DFT results

We ran HSE06 on the La2NiTiO6(11-20) surface (No. 148) (11.1 Å thick) (remark: not the ground state) and found that its surface energy is 1.03 J/m2.

We ran r²SCAN+D3(BJ) on the CaRhSiN(100) surface (No. 129) (7.7 Å thick) and found that its surface energy is 1.72 J/m2.

When the Mn2Pd6Ag(100) surface (No. 12) (16.4 Å thick) is calculated with PET-OMat-S (machine-learned potential) (remark: not the ground state), the surface energy is 1.57 J/m2.

We ran PBEsol on the (0001) surface of CrCo3 (P63/mmc) (3.9 Å film) (remark: doubtful) and found that its surface energy is 2.81 J/m2.